Calculated properties

At the scalar-relativistic CCSD(T) level, an isolated pair of neutral Mo and Xe atoms (lowest electronic state found, head-on collision, by centre-of-mass energy) (remark: not checked against measurements) shows a minimum interatomic separation R_min in a collision at 3000 eV of 0.512 Å.

According to scalar-relativistic PBE0, a pair of neutral Se and Mo atoms in vacuum (lowest electronic state found, head-on collision, vs. center-of-mass energy) (remark: not checked against measurements) has a minimum interatomic separation R_min in a collision at 1 eV of 1.811 Å, a minimum interatomic separation R_min in a collision at 3 eV of 1.739 Å, a minimum interatomic separation R_min in a collision at 10 eV of 1.589 Å, a minimum interatomic separation R_min in a collision at 30 eV of 1.389 Å, a minimum interatomic separation R_min in a collision at 100 eV of 1.123 Å and a minimum interatomic separation R_min in a collision at 300 eV of 0.871 Å.

At the scalar-relativistic ωB97M-V level, a pair of neutral Al and Tl atoms in vacuum (lowest electronic state found, head-on collision, vs. center-of-mass energy) (remark: not checked against measurements; lacks spin-orbit coupling, which matters here) shows a minimum interatomic separation R_min in a collision at 1 eV of 2.025 Å, a minimum interatomic separation R_min in a collision at 3 eV of 1.871 Å, a minimum interatomic separation R_min in a collision at 10 eV of 1.620 Å, a minimum interatomic separation R_min in a collision at 30 eV of 1.351 Å and a minimum interatomic separation R_min in a collision at 100 eV of 1.064 Å.

At the scalar-relativistic Hartree-Fock level, a pair of neutral Sc and Ba atoms in vacuum (lowest electronic state found, head-on collision, vs. center-of-mass energy) (remark: not checked against measurements) shows a minimum interatomic separation R_min in a collision at 3000 eV of 0.4286 Å.

According to scalar-relativistic MP2, a pair of neutral Cs and Pb atoms in vacuum (lowest electronic state found, head-on collision, vs. center-of-mass energy) (remark: not checked against measurements; lacks spin-orbit coupling, which matters here) has a minimum interatomic separation R_min in a collision at 1 eV of 2.571 Å, a minimum interatomic separation R_min in a collision at 3 eV of 2.335 Å, a minimum interatomic separation R_min in a collision at 10 eV of 2.010 Å, a minimum interatomic separation R_min in a collision at 30 eV of 1.690 Å and a minimum interatomic separation R_min in a collision at 100 eV of 1.345 Å.

At the scalar-relativistic Hartree-Fock level, a pair of neutral Li and Re atoms in vacuum (lowest electronic state found, head-on collision, vs. center-of-mass energy) (remark: not checked against measurements; lacks spin-orbit coupling, which matters here) shows a minimum interatomic separation R_min in a collision at 3 eV of 1.805 Å, a minimum interatomic separation R_min in a collision at 10 eV of 1.344 Å, a minimum interatomic separation R_min in a collision at 30 eV of 1.017 Å and a minimum interatomic separation R_min in a collision at 100 eV of 0.749 Å.

At the scalar-relativistic ωB97M-V level, a pair of neutral O and Mn atoms in vacuum (lowest electronic state found, head-on collision, vs. center-of-mass energy) (remark: not checked against measurements) shows a minimum interatomic separation R_min in a collision at 1 eV of 1.272 Å, a minimum interatomic separation R_min in a collision at 3 eV of 1.224 Å, a minimum interatomic separation R_min in a collision at 10 eV of 1.102 Å, a minimum interatomic separation R_min in a collision at 30 eV of 0.930 Å, a minimum interatomic separation R_min in a collision at 100 eV of 0.722 Å and a minimum interatomic separation R_min in a collision at 300 eV of 0.551 Å.

At the scalar-relativistic r2SCAN level, a pair of neutral He and Rb atoms in vacuum (lowest electronic state found, head-on collision, vs. center-of-mass energy) (remark: not checked against measurements) shows a minimum interatomic separation R_min in a collision at 1 eV of 1.964 Å, a minimum interatomic separation R_min in a collision at 3 eV of 1.643 Å, a minimum interatomic separation R_min in a collision at 10 eV of 1.290 Å, a minimum interatomic separation R_min in a collision at 30 eV of 0.952 Å, a minimum interatomic separation R_min in a collision at 100 eV of 0.642 Å and a minimum interatomic separation R_min in a collision at 300 eV of 0.4294 Å.

At the scalar-relativistic LDA level, an isolated pair of neutral Si and Ti atoms (lowest electronic state found, head-on collision, by centre-of-mass energy) (remark: not checked against measurements) shows a minimum interatomic separation R_min in a collision at 1 eV of 1.615 Å, a minimum interatomic separation R_min in a collision at 3 eV of 1.538 Å, a minimum interatomic separation R_min in a collision at 10 eV of 1.375 Å, a minimum interatomic separation R_min in a collision at 30 eV of 1.161 Å, a minimum interatomic separation R_min in a collision at 100 eV of 0.918 Å and a minimum interatomic separation R_min in a collision at 300 eV of 0.666 Å.

At the scalar-relativistic CCSD(T) level, a single gas-phase pair of neutral Cu atoms (lowest electronic state found, head-on collision, vs. center-of-mass energy) (remark: not checked against measurements) shows a minimum interatomic separation R_min in a collision at 1 eV of 1.680 Å, a minimum interatomic separation R_min in a collision at 3 eV of 1.590 Å, a minimum interatomic separation R_min in a collision at 10 eV of 1.420 Å and a minimum interatomic separation R_min in a collision at 100 eV of 0.976 Å.

At the scalar-relativistic CCSD(T) level, an isolated pair of neutral Sc and Tl atoms (lowest electronic state found, head-on collision, by centre-of-mass energy) (remark: not checked against measurements; lacks spin-orbit coupling, which matters here) shows a minimum interatomic separation R_min in a collision at 1 eV of 2.251 Å, a minimum interatomic separation R_min in a collision at 10 eV of 1.775 Å, a minimum interatomic separation R_min in a collision at 30 eV of 1.477 Å and a minimum interatomic separation R_min in a collision at 100 eV of 1.153 Å.

According to scalar-relativistic MP2, a pair of neutral B and Ni atoms in vacuum (lowest electronic state found, head-on collision, vs. center-of-mass energy) (remark: not checked against measurements) has a minimum interatomic separation R_min in a collision at 30 eV of 0.867 Å, a minimum interatomic separation R_min in a collision at 100 eV of 0.676 Å, a minimum interatomic separation R_min in a collision at 300 eV of 0.501 Å, a minimum interatomic separation R_min in a collision at 1000 eV of 0.3178 Å and a minimum interatomic separation R_min in a collision at 3000 eV of 0.196 Å.

According to scalar-relativistic CCSD(T), a pair of neutral C and Tl atoms in vacuum (lowest electronic state found, head-on collision, vs. center-of-mass energy) (remark: not checked against measurements) has a minimum interatomic separation R_min in a collision at 300 eV of 0.672 Å, a minimum interatomic separation R_min in a collision at 1000 eV of 0.4613 Å and a minimum interatomic separation R_min in a collision at 3000 eV of 0.3053 Å.

At the scalar-relativistic Hartree-Fock level, an isolated pair of neutral Ni and Lu atoms (lowest electronic state found, head-on collision, by centre-of-mass energy) (remark: not checked against measurements) shows a minimum interatomic separation R_min in a collision at 10 eV of 1.602 Å, a minimum interatomic separation R_min in a collision at 30 eV of 1.314 Å, a minimum interatomic separation R_min in a collision at 100 eV of 1.056 Å, a minimum interatomic separation R_min in a collision at 300 eV of 0.843 Å, a minimum interatomic separation R_min in a collision at 1000 eV of 0.639 Å and a minimum interatomic separation R_min in a collision at 3000 eV of 0.4648 Å.

According to scalar-relativistic r2SCAN, an isolated pair of neutral Hf and Ir atoms (lowest electronic state found, head-on collision, by centre-of-mass energy) (remark: not checked against measurements) has a minimum interatomic separation R_min in a collision at 300 eV of 0.980 Å, a minimum interatomic separation R_min in a collision at 1000 eV of 0.759 Å and a minimum interatomic separation R_min in a collision at 3000 eV of 0.578 Å.

At the scalar-relativistic r2SCAN level, a pair of neutral Fe and Lu atoms in vacuum (lowest electronic state found, head-on collision, vs. center-of-mass energy) (remark: not checked against measurements) shows a minimum interatomic separation R_min in a collision at 1000 eV of 0.629 Å and a minimum interatomic separation R_min in a collision at 3000 eV of 0.4562 Å.

At the scalar-relativistic PBE0 level, a pair of neutral Li and Cs atoms in vacuum (lowest electronic state found, head-on collision, vs. center-of-mass energy) (remark: not checked against measurements) shows a minimum interatomic separation R_min in a collision at 1 eV of 2.317 Å, a minimum interatomic separation R_min in a collision at 3 eV of 1.905 Å, a minimum interatomic separation R_min in a collision at 10 eV of 1.492 Å, a minimum interatomic separation R_min in a collision at 30 eV of 1.148 Å, a minimum interatomic separation R_min in a collision at 100 eV of 0.801 Å and a minimum interatomic separation R_min in a collision at 300 eV of 0.558 Å.

According to scalar-relativistic ωB97M-V, an isolated pair of neutral B atoms (lowest electronic state found, head-on collision, by centre-of-mass energy) (remark: not checked against measurements) has a minimum interatomic separation R_min in a collision at 1000 eV of 0.1622 Å and a minimum interatomic separation R_min in a collision at 3000 eV of 0.0777 Å.

According to scalar-relativistic MP2, a pair of neutral K and Ga atoms in vacuum (lowest electronic state found, head-on collision, vs. center-of-mass energy) (remark: not checked against measurements) has a minimum interatomic separation R_min in a collision at 1000 eV of 0.519 Å and a minimum interatomic separation R_min in a collision at 3000 eV of 0.347 Å.

At the scalar-relativistic Hartree-Fock level, a pair of neutral H and Au atoms in vacuum (lowest electronic state found, head-on collision, vs. center-of-mass energy) (remark: not checked against measurements) shows a minimum interatomic separation R_min in a collision at 1 eV of 1.166 Å, a minimum interatomic separation R_min in a collision at 3 eV of 1.084 Å, a minimum interatomic separation R_min in a collision at 10 eV of 0.931 Å, a minimum interatomic separation R_min in a collision at 30 eV of 0.751 Å, a minimum interatomic separation R_min in a collision at 100 eV of 0.547 Å and a minimum interatomic separation R_min in a collision at 300 eV of 0.377 Å.

At the scalar-relativistic CCSD(T) level, a pair of neutral K and Fe atoms in vacuum (lowest electronic state found, head-on collision, vs. center-of-mass energy) (remark: not checked against measurements) shows a minimum interatomic separation R_min in a collision at 1000 eV of 0.4918 Å and a minimum interatomic separation R_min in a collision at 3000 eV of 0.3289 Å.

At the scalar-relativistic Hartree-Fock level, a pair of neutral C and Re atoms in vacuum (lowest electronic state found, head-on collision, vs. center-of-mass energy) (remark: not checked against measurements) shows a minimum interatomic separation R_min in a collision at 300 eV of 0.643 Å, a minimum interatomic separation R_min in a collision at 1000 eV of 0.4412 Å and a minimum interatomic separation R_min in a collision at 3000 eV of 0.2933 Å.

According to scalar-relativistic Hartree-Fock, a pair of neutral Cr and Sb atoms in vacuum (lowest electronic state found, head-on collision, vs. center-of-mass energy) (remark: not checked against measurements) has a minimum interatomic separation R_min in a collision at 1000 eV of 0.614 Å and a minimum interatomic separation R_min in a collision at 3000 eV of 0.4334 Å.

At the scalar-relativistic r2SCAN level, a pair of neutral Tc and Lu atoms in vacuum (lowest electronic state found, head-on collision, vs. center-of-mass energy) (remark: not checked against measurements; r2SCAN's free Tc atom has a configuration that isn't the lowest in CCSD(T)) shows a minimum interatomic separation R_min in a collision at 1 eV of 1.757 Å, a minimum interatomic separation R_min in a collision at 3 eV of 1.686 Å, a minimum interatomic separation R_min in a collision at 10 eV of 1.543 Å, a minimum interatomic separation R_min in a collision at 30 eV of 1.363 Å and a minimum interatomic separation R_min in a collision at 100 eV of 1.137 Å.